RPBE run on Sn diffusing along the Rh(111)/TiN(111) CSL interface (Ti termination), 16:13 heterointerface supercell, azimuthal angle 13.9°, misfit strain of -0.4% and -0.4% accommodated in TiN (remark: the same calculation in r2SCAN missed its lab check; an idealized interface) finished: excess energy of Sn on a substitutional site over the most favorable Sn configuration there = 0.00 eV
GGA-PBEsol run on volume diffusion of tin in rhodium (remark: the same calculation in r2SCAN missed its lab check) finished: excess energy of Sn on a substitutional site over the most favorable Sn configuration there = 0.00 eV, relative energy of the substitutional Sn–vacancy pair on Rh sites, referenced to the most stable Sn state there = 1.69 eV